formula  symmetry  method  result
Sc₂Au₃In₅  Cmc2₁  r²SCAN  average Bader volume of Sc 13.3 Å³; average Bader volume of Au 27.1 Å³; average Bader volume of In 21.7 Å³
ScHf3Ir12  P4/mmm  r²SCAN  λ_dip (reflectance) 450 nm; dip reflectivity R_dip 41 %